{"compound": "Zr2Ir2In", "space_group": "P4/mbm", "method": "DFT (r2SCAN)", "rms group velocity of electrons at the Fermi energy [10⁵ m/s]": 5.08, "ħω_p,a [eV]": 4.33, "ωp,b [eV]": 4.33, "unscreened plasma frequency along c [eV]": 4.11}
{"compound": "S2 Sn1 Ta1", "space_group": "P63/mmc", "method": "DFT (r2SCAN)", "rms group velocity of electrons at the Fermi energy [10⁵ m/s]": 8.24, "ħω_p,a [eV]": 5.01, "ωp,b [eV]": 5.01, "unscreened plasma frequency along c [eV]": 2.52}
{"compound": "3R-CaGe2", "method": "DFT (r2SCAN)", "rms group velocity of electrons at the Fermi energy [10⁵ m/s]": 4.57, "ħω_p,a [eV]": 1.62, "ωp,b [eV]": 1.62, "unscreened plasma frequency along c [eV]": 2.30}
{"compound": "Ag5 Al2 Mg1", "space_group": "Immm", "method": "DFT (r2SCAN)", "rms group velocity of electrons at the Fermi energy [10⁵ m/s]": 9.53, "ħω_p,a [eV]": 7.19, "ωp,b [eV]": 6.31, "unscreened plasma frequency along c [eV]": 5.90}
{"compound": "Au3 In1 Pd6", "space_group": "P21/m", "method": "DFT (r2SCAN)", "rms group velocity of electrons at the Fermi energy [10⁵ m/s]": 4.93, "ħω_p,a [eV]": 4.27, "ωp,b [eV]": 4.44, "unscreened plasma frequency along c [eV]": 4.69}
{"compound": "Sb2 Ta1 Ti2", "space_group": "P4/mbm", "method": "DFT (r2SCAN)", "rms group velocity of electrons at the Fermi energy [10⁵ m/s]": 3.40, "ħω_p,a [eV]": 3.50, "ωp,b [eV]": 3.50, "unscreened plasma frequency along c [eV]": 2.39}
{"compound": "Al4 Nb2 Y1", "space_group": "I4/mmm", "method": "DFT (r2SCAN)", "rms group velocity of electrons at the Fermi energy [10⁵ m/s]": 4.78, "ħω_p,a [eV]": 3.42, "ωp,b [eV]": 3.42, "unscreened plasma frequency along c [eV]": 4.18}
{"compound": "Ag1 Ca1 Sn1", "space_group": "P-6m2", "method": "DFT (r2SCAN)", "rms group velocity of electrons at the Fermi energy [10⁵ m/s]": 6.12}